First-principles data

Q: What does RPBE ΔSCF on r2SCAN+rVV10 geometries give for a C atom (bonded to H, 2 C and Ru; one of 3 alike) of intact adsorbed (benzene)(1,3-cyclohexadiene)ruthenium on Mo(110) (clean surface) (θ = 0.89 nm⁻²) (remark: its lab check passed, but had no case like this; partly dissociated, with a bond stretched by over 18%; a charge-transfer final state, so the main line may lie higher)?
A: The C 1s binding energy (referenced to the Fermi level, calibrated to one measured line) is 284.34 eV.

Q: What does HSE06-D3(BJ)//r2SCAN+rVV10 with a ωB97M-V cluster correction give for the reaction H2 → H* + H* (dissociative adsorption) on clean, OH-free siloxane surface of α-quartz SiO2(0001) (computational cell spanning 1.44 nm^2) (remark: r2SCAN+rVV10 missed its lab check on barriers; another bond may react more easily; may be largely strain)?
A: The E_act (adsorbed reactants → TS) is 3.20 eV, the saddle-point energy relative to the reactant asymptote is 3.15 eV and the reverse barrier height is 0.71 eV.

Q: What does HSE06 on r2SCAN+rVV10 geometries give for a slab model of the orthorhombic Pca21 Hf0.5Zr0.5O2 (010) surface (free-standing, 8 cation layers) (polar c axis, layer-by-layer Hf/Zr ordering, 2 adsorbed H2O per face per 27 Å² surface unit cell) (remark: the same calculation in r2SCAN+rVV10 missed its lab check)?
A: The surface energy γ (mean of both faces, relative to the crystal and free H2O at 0 K) is -0.07 J/m2 and the energy of adsorption on the initially bare film, per H2O (negative when energetically favoured) is -1.569 eV.

Q: What does LAK on r2SCAN geometries give for an In atom (bonded to 5 O; 3.40 Å from the defect) at interstitial H (charge -1; as H on metal; nearest metals Zn at 1.6 Å, Zn at 1.8 Å, Zn at 2.5 Å, In at 2.9 Å and Zn at 3.3 Å) in amorphous oxide of In and Zn in the atomic ratio 1:2 (remark: such values missed their lab check, which had only other elements; a learned potential made the glass; usually not the lowest form at this charge)?
A: The ¹¹⁵In NMR quadrupolar coupling parameter C_Q is 113 MHz.

Q: What does transition-state theory on RPBE//r2SCAN+rVV10 give for the etch step *TaOCl2 + *Cl → TaOCl3(g) (the Ta is an adatom, and takes Cl from the terrace) on Ta(110) with a terrace Cl coverage of 0.8 nm⁻² (in-plane supercell area: 1.23 nm2) (remark: not checked against measurements; a higher saddle may lie on the way; the products lie above the transition state)?
A: The log10 of the rate constant of the barrier-crossing step at 25 °C, with k in s⁻¹ is 1.4, the log10 of the rate constant of the barrier-crossing step at 250 °C, with k in s⁻¹ is 6.3 and the log10 of the rate constant of the barrier-crossing step at 600 °C, with k in s⁻¹ is 8.9.

Task: estimate the PW6B95-D3(BJ)//ωB97X-D3(BJ) result for the gas-phase protolysis SiH(CH3)3 + H2 → SiH2(CH3)2 + CH4 (remark: the same calculation in ωB97M-V missed its lab check on activation energies).
Answer: activation enthalpy ΔH‡ at 298 K for the singlet pathway from isolated reactants 289.2 kJ mol⁻¹

Task: estimate the LDA on r2SCAN+rVV10 geometries result for a shorted capacitor of polar (Pca21) Hf0.5Zr0.5O2 (001) on Ti-ended TiN(111) and under Ta(110) (8 cation planes thick, ordered alloy, rock-salt TiN and bcc Ta strained to fit the film, abrupt single-domain model, polarization counted from cubic fluorite, at the bottom electrode) (remark: the same calculation in r2SCAN+rVV10 missed its lab check; includes any change in the interface's bonding).
Answer: change in electron barrier height on polarisation reversal (pointing away from the electrode minus towards it) 0.48 eV

Task: estimate the ωB97X-D3(BJ) result for the gas-phase reaction Si(CH3)2(N(CH3)2)2 + Si(OH)3(Si(OH)3) → Si(CH3)2(N(CH3)2)(Si(OH)3) + Si(OH)3(N(CH3)2) (second reactant: a molecular model of an oxygen vacancy, which is an Si-Si bond; surface modeled: silica).
Answer: ΔS of reaction at 1 bar and 298 K 10.8 J/(mol K) and zero-point vibrational energy contribution to the heat of reaction 1.1 kJ mol⁻¹